formula & symmetry & system & functional & remark & result & lab value \\
\hline
otherwise Cl-covered Ge(001)-2×1 & - & reaction Si2H6(g) → SiH3* + SiH3* (dissociative adsorption) at the two atoms of one dimer (bare Ge and bare Ge), 2.56 nm² cell & transition-state theory on r²SCAN+rVV10 & this method missed its lab check on barriers; the saddle may be that of another motion & log10 of the reaction rate per free site in s⁻¹ from the gas at 1 Torr and 300 °C 4.3; log10 of the reaction rate per free site in s⁻¹ from the gas at 1 Torr and 400 °C 4.0; log10 of the reaction rate per free site in s⁻¹ from the gas at 1 Torr and 500 °C 3.7; log10 of the surface reaction rate constant in s⁻¹, starting from the adsorbed state, at 300 °C 7.9; log10 of the surface reaction rate constant in s⁻¹, starting from the adsorbed state, at 400 °C 8.7; log10 of the surface reaction rate constant in s⁻¹, starting from the adsorbed state, at 500 °C 9.2 & - \\
(750) W surface & Im-3m & unreconstructed (110) vicinal & RPBE on rescaled PBEsol geometries & not checked against measurements & work function φ 4.41 eV & W (Im-3m): work function 4.5 eV (bulk metal) \\
β-Si3N4 & - & O–P complex (ON–PSi), charge +1, spin 1/2, on the N site with 3 Si at a mean 1.73 Å, about Cs symmetry, nucleus: Si with 4 N at 1.70 to 1.78 Å, 2.89 Å from the atom with the most spin, mean of 2 alike & r²SCAN on HSE06 geometries & this charge is never the stable one & ∫(ρ↑ − ρ↓) dV over the atom's Voronoi cell 0.002 electrons & - \\
gaseous HfF(NMe2) & - & name: (dimethylamido)fluorohafnium & ωB97M-V//ωB97X-D3(BJ) & - & contribution of hafnium 6s atomic orbitals to the molecular orbital that loses an electron on vertical ionization 66 %; contribution of hafnium 5d atomic orbitals to the molecular orbital that loses an electron on vertical ionization 25 %; portion of the vertically ionised orbital falling outside the shells occupied in the free atoms 6 %; rms radius of the hole orbital for vertical ionization 1.9 Å & - \\
pair of neutral Te and Ta atoms in vacuum & - & most stable electronic state found & scalar-relativistic r²SCAN & - & energy of the HOMO with the atoms 0.9 Å apart -4.41 eV; energy of the HOMO with the atoms 1 Å apart -4.48 eV; energy of the HOMO with the atoms 1.1 Å apart -4.59 eV; energy of the HOMO with the atoms 1.2 Å apart -4.52 eV; energy of the HOMO with the atoms 1.3 Å apart -4.27 eV; energy of the HOMO with the atoms 1.4 Å apart -3.83 eV & - \\
single Cu adatom on a free-standing pristine GaS monolayer & - & - & RPBE on r²SCAN+rVV10 geometries & the same calculation in r2SCAN+rVV10 missed its lab check; may not be converged & E_TS (through-sheet penetration, free atom = 0) 0.38 eV & - \\
substitutional Zn at the Nb site 3.3 Å below the Si-terminated NbSi2(10-12) surface & - & - & BEEF-vdW on rescaled rev-vdW-DF2 geometries & the same calculation in rev-vdW-DF2 missed its lab check on pure metals & E_sub (Zn replacing Nb, solid Zn and Nb as references) 3.21 eV; solute segregation energy (zero at the corresponding site 4.1 Å deep, negative where this site is more stable) -0.48 eV & - \\
HfCl4 on clean C54-TiSi2(001) & - & adsorbed as the whole molecule, 0.64 per square nanometre & optB88-vdW & partly dissociated, with a bond stretched by over 18%; the thin slab distorts; the surface is metastable, as it has a lower form & shortest Hf(adsorbate)-Si(surface) bond length 2.63 Å & - \\
an isolated pair of neutral Nb and Hf atoms & - & lowest electronic state found, positive if the Hf end is positive & scalar-relativistic r²SCAN & - & dipole at 0.35 Å internuclear separation 2.28 D; dipole at 0.4 Å internuclear separation 0.51 D; dipole at 0.45 Å internuclear separation -1.49 D; dipole at 0.5 Å internuclear separation -0.32 D; dipole at 0.6 Å internuclear separation 0.52 D; dipole at 0.7 Å internuclear separation 0.49 D & - \\
transition state in the aqueous oxidation of the Si-Si bond of Si(SiH3)2(OH)-SiH3 (a cluster model of silicon) by H2O2 with HF & - & 3 further explicit waters, etchant at 1 mol/L, its parts already together, one-step oxidation; at this point: 2 Si-O bonds form, Si-Si breaks, O-O breaks and 3 H transfers & B3LYP-D4/C-PCM & - & silicon–silicon separation along the bond to the leaving group 2.485 Å; magnitude of the imaginary wavenumber 400 cm-1; Si-O distance (forming bond) 1.785 Å; entering group–reaction centre–leaving group angle 74 ° & - \\
oxygen vacancy in Mo(110)/amorphous Al2O3/Mo(110) capacitor stack & - & in amorphous Al2O3, 5.4 Å from the outermost electrode layer at interface 1, site with 2 Al nearest neighbours, areal density 8.9×10¹³ cm⁻² & r²SCAN & one site in one model & electrons donated by the defect to the electrode (Bader) 0.48; shortest cross-vacancy Al-Al distance 5.72 Å & - \\
amorphous InGaZnO4 & - & O atom (bonded to 1 In, 1 Ga and 1 Zn at 1.86 to 2.02 Å), defect-free, quenched sample 2 & r²SCAN with semicore states & such values missed their lab check; a learned potential made the glass & ¹⁷O quadrupolar coupling constant C_Q 5.10 MHz & - \\